When Fr2KAmCl6 (space group Fm-3m) is calculated with hybrid DFT (HSE06), the theoretical bandgap energy is 3.10 eV.